Compound  Symmetry  System  Method  Remark  Result
SnGe2Te6  C2/c  (110) surface, 8.7 Å film  DFT (PBEsol)  -  calculated energy band gap 0.00 eV
monoclinic BaP3  C2/m, monoclinic  Sn_P center (3-fold site), sublattice concentration 1/24  MS-B86bl  doubtful: it includes the strain energy of another functional's geometry  ΔE_sub 1.29 eV
hexagonal Ni2SbSn(11-20)  P-6m2, hexagonal  t_film = 5.9 Å  DFT-LDA  -  WF 4.72 eV
monoclinic CaF5Zn  C2/c, monoclinic  Hg_Zn center, sublattice concentration 1/4  r2SCAN meta-GGA  doubtful  ΔE_sub 2.53 eV
trigonal Mo3S4Se4Ti  P3m1, trigonal  neutral V_Se center (site 1 of 4), 36 atoms per supercell  HSE06+D3(BJ)  -  N(E) within ~0.4 eV of EF 0.068 states/eV per atom
monoclinic TaCl4 (tantalum(IV) chloride)  C2/m, monoclinic  neutral V_Cl center (site 1 of 3), 40-site supercell, μ_Cl at the Cl-rich limit  DFT (PBEsol)  doubtful: it includes the strain energy of another functional's geometry  formation energy E_f 4.22 eV
hexagonal yttrium disilicide(10-11)  -  t_film = 7.8 Å  HISS  doubtful  N(E) within ~0.2 eV of EF 0.265 states/eV per atom
stannite CZGeS  -  Ir_Cu center, sublattice concentration 1/8  r2SCAN+D3(BJ)-ATM  doubtful  ΔE_sub 2.77 eV
tetragonal ordered Ta0.5Nb0.5Mo  P4/mmm, tetragonal  W_Ta center, sublattice concentration 1/8  HISS  -  N(E) within ~0.4 eV of EF 0.571 states/eV per atom
trigonal Al2C4Ta5Zr  P-3m1, trigonal  Ti_Ta center (site 3 of 3), sublattice concentration 1/20  HSE06 hybrid DFT  -  N(E) within ~0.4 eV of EF 0.229 states/eV per atom
triclinic AgK2LiS4Ti  P1, triclinic  -  r2SCAN meta-GGA  doubtful  harmonic mean of the directional hole effective masses 2.870 m_0
orthorhombic ordered Ba0.5Ca1.5Ge(110)  Pmc2_1, orthorhombic  t_film = 4.3 Å  HSE12+SOC  doubtful: it includes the strain energy of another functional's geometry  surface energy γ 0.66 J/m^2